DFT results

Crystal & Case & Functional & Remark & Result \\
\hline
(100) silicon substrate, originally bare with buckled dimers in a p(2×2) pattern, that has taken up 3.4 × 10¹⁴ HF/cm² & recoil ejection of SiF from the surface, single trajectory, recoil energy 8.667 eV, whole SiF group kicked along the outward surface normal, 3 Si–Si bonds to the surface, group's Si atom 1.51 Å below the topmost atom, 1.18 nm² cell, 0 K & r2SCAN molecular dynamics & - & greatest force pulling the SiF back 4.67 eV/Å; rise of the SiF at the greatest force 0.990 Å; angle of its flight from the normal (as the SiF comes clear) 46 degrees; kinetic energy of its lateral motion (as the SiF comes clear) 0.57 eV; kinetic energy of its rotation and vibration (as the SiF comes clear) 0.07 eV; kinetic energy of the slab (as the SiF comes clear) 0.75 eV \\
two H trapped at one O vacancy in amorphous InGaZnO4 & - & DFT-r2SCAN & a learned potential made the glass; not checked against measurements & standard deviation over sites of the lowest single-hop barrier (charge 0, from two H on metals to one H on metal and a hydroxyl) 0.34 eV; standard deviation over sites of the lowest single-hop barrier (charge 0, H moves among the metals) 0.44 eV \\
the gas-phase dissociation SeCl(NHMe) → Se(NHMe) + Cl & - & B2GP-PLYP-D3(BJ)//ωB97X-D3(BJ) & not checked against measurements & bond dissociation energy at 0 K 2.49 eV \\
Si-Si bond cleavage in Si(OH)3-SiH3 (a cluster model of silicon) by HF in aqueous solution & 3 extra explicit H2O, [etchant] = 1 M, associative pathway & LC-ωPBE-D3(BJ)/SMD//B3LYP-D4 & this method missed its lab check & Gibbs energy barrier at 25 °C (largest rise from the reactants or any minimum reached first) 91.0 kJ/mol; log10 of the Eyring rate per bond in s⁻¹ (25 °C, 1 mol/L of etchant) -3.1 \\
gas-phase reaction [In(NMe2)]2 → 2 In(NMe2) & - & CCSD(T)//PBE0-D3(BJ) & not checked against measurements & dissociation enthalpy at 298 K 120.2 kJ/mol \\
clean Mo(110) surface after uptake of 1.2 F atoms/nm² & 0.84 nm² surface cell & rev-vdW-DF2//r2SCAN+rVV10 & r2SCAN+rVV10 missed its lab check on level shifts & work function 4.80 eV; change in work function from the unmodified surface 0.02 eV \\
Al(Me-amd)(CH3) adsorbed on Ru(10-15) & Me-amd: N,N'-dimethylacetamidinate & RPBE//rev-vdW-DF2 & the same calculation in rev-vdW-DF2 missed its lab check; some starts fell apart, so it may be short-lived & formation energy (against Al(s), CH4(g), NH3(g) and H2(g)) 3.35 eV \\
polar o-phase (Pca21) HfO2 (101) film with 8 layers of metal ions and vacuum on both sides & polar axis c, with 1 × (3 O replaced by 2 N) on each face per 36 Å² cell, faces named by its polarization as cut & LDA on r2SCAN+rVV10 geometries & not checked against measurements; the film left that phase as it relaxed, and what it became depends on the search & excess energy per surface area (mean of both faces, relative to the crystal and free NH3 and H2O at 0 K) 3.980 J/m²; energy relative to the bulk monoclinic (P21/c) phase and free NH3 and H2O at 0 K 1178.7 meV per cation; energy change from the bare film (per 3 O replaced by 2 N, taking up NH3 and giving off H2O, negative if favorable) 4.029 eV; vacuum level at the polarization's positive face minus that at its negative face 0.01 eV \\
gas-phase ion-pair formation e⁻ + HfCpCl2 → HfCpCl⁺ + Cl⁻ + e⁻ & - & ωB97M-V//ωB97X-D3(BJ) & not checked against measurements & thermochemical threshold energy at 0 K 8.15 eV \\
clean W(110) compared with amorphous SiO2 with an OH density of 4.1 nm⁻² & initial uptake of methoxo(methyl)bis(methylcyclopentadienyl)hafnium after the inhibitor trimethoxy(propyl)silane (100 Pa; a full layer wherever it stays), at 10 Pa precursor & transition-state theory on optB88-vdW//r2SCAN+rVV10 (no better than guessing on published processes) & r2SCAN+rVV10 missed its lab check on sticking probabilities; first steps on ideal surfaces, not a film's selectivity; one patch of a glass that a learned potential made; the limits are for a further step that takes 1 s or no time; the reference surface relaxed to a lower form; the slab has a lower form; this approach missed its lab check on selectivity & lower limit of log10 of the uptake rate on W(110) over that on SiO2 (150 °C) -14.7; upper limit of log10 of the uptake rate on W(110) over that on SiO2 (150 °C) 0.0 \\
amorphous In-Ga-Zn oxide (In:Ga:Zn = 10:1:1) & Zn atom (bonded to 4 O; to 5 O without the defect; 2.13 Å from the defect) at an O vacancy (charge 0; the missing O was bonded to 2 In and 1 Zn; nearest metals In at 1.7 Å, In at 1.9 Å, Zn at 2.1 Å, In at 3.4 Å and In at 3.5 Å) & LAK on r2SCAN geometries & such values missed their lab check; a learned potential made the glass; it may ionize in a larger cell & quadrupole coupling C_Q of ⁶⁷Zn 19.4 MHz \\
BF3/MgO(100), clean surface & molecular adsorption, coverage 0.71 nm⁻² & r2SCAN+rVV10 & - & deformation energy of the surface 0.56 eV; deformation energy of the adsorbate 2.12 eV; interaction energy of the deformed adsorbate and surface -4.99 eV; nonlocal dispersion term of the adsorption energy -0.20 eV; zero-point energy change on adsorption 0.04 eV; highest harmonic wavenumber of the adsorbate 1135 cm-1 \\
amorphous TiO2 with 4.1 OH per nm² & tetrakis(dimethylamido)hafnium adsorbed on a full inhibitor layer of (dimethylamino)trimethylsilane (bound by SiMe3(NMe2) + H* → SiC3H9* + C2H7N; 3.4 per nm²), less one molecule per cell,, 1.46 nm² cell & transition-state theory on HSE06-D3(BJ)//r2SCAN+rVV10 & not checked against measurements; one patch of a glass that a learned potential made; with estimated vibrations & Arrhenius activation energy of molecular desorption (250 °C) 0.85 eV; log10 of the rate constant of molecular desorption in s⁻¹ (150 °C) 8.9; log10 of the rate constant of molecular desorption in s⁻¹ (250 °C) 10.9; log10 of the rate constant of molecular desorption in s⁻¹ (350 °C) 12.2 \\
zinc-blende GaAs & interstitial Zn, +2 charge state, excluding phonon scattering by free carriers & PBEsol (partly with r2SCAN force constants) + T-matrix and Boltzmann transport & the same calculation in r2SCAN missed its lab check on dopants that give free carriers; the defect's scattering is probably a little low & lattice thermal conductivity at 300 K (1e17 defects/cm³) 35.9 W/(m K); lattice thermal conductivity at 300 K (1e18 defects/cm³) 35.4 W/(m K); lattice thermal conductivity at 300 K (1e19 defects/cm³) 32.0 W/(m K); lattice thermal conductivity at 300 K (1e20 defects/cm³) 21.1 W/(m K); lattice thermal conductivity at 300 K (1e21 defects/cm³) 9.48 W/(m K) \\
one Mo atom on free-standing monolayer 1H-MoS2 with a 21.8° tilt boundary of pentagons and heptagons, with Mo-Mo bonds & where it lands & r2SCAN+rVV10 & - & Bader charge of Mo 0.68 e; Hirshfeld moment of Mo 0.62 μB; net spin moment 0 μB; shortest Mo-S distance 2.36 Å; shortest Mo-Mo distance 2.44 Å \\
pristine (100) surface of TiN & reaction benzaldehyde → C7H6O* (in which its C bonds to the surface's N), 1.16 nm² supercell & rev-vdW-DF2//r2SCAN+rVV10 & not checked against measurements & reaction energy (from the separated reactants to the adsorbed products) -1.13 eV \\